Computed values

crystal; space group; case; method; remark; result
Li2HOCl; P4mm; neutral lithium monovacancy (V_Li), periodic cell with 40 atoms; HSE06+D3(BJ); doubtful: the result may have an error that comes from the set-up or the analysis; highest spin magnetic moment among all atomic sites 0.155 μ_B
Ag2V3S6Te; P-62m; substitutional nitrogen impurity at the sulfur site (N_S) (4-fold site), N doping level: 16.7%; HSE06; -; density of electronic states g(E) within roughly 0.4 eV on either side of the Fermi level 0.294 states/eV per atom
RbNaCdO2; -; (001) surface slab, approximately 7 Å thick, indexed in the ordered unit cell, with Cs on the outermost Rb sites; HLE17; -; EA 2.10 eV
V8Cr (101) surface; I4/mmm; d_slab = 5.6 Å; LDA; doubtful: it includes the strain energy of another functional's geometry; surface formation energy 3.20 J/m2
NbIr; Pmma; substitutional zinc impurity at the iridium site (Zn_Ir) (site 1 of 2), 1 in every 12 substituted; r2SCAN; -; substitutional energy 1.05 eV
ordered Cd0.5Zn0.5Se; Pmn21; -; HSE12s; -; direction-averaged hole mass m_h (harmonic mean) 0.352 m_0
LaTl5S4 (100) surface; C2/m; d_slab = 16.6 Å; r2SCAN; -; "average nearest-neighbour interatomic distance 2.918 Å; geometric slab thickness excluding atomic radii 15.46 Å; minimum atomic pair distance r_min 2.818 Å"
tiemannite (HgSe); -; substitutional iridium impurity at the mercury site (Ir_Hg), 1 in every 16 substituted; SevenNet-0 (machine-learned potential); -; substitutional energy 0.73 eV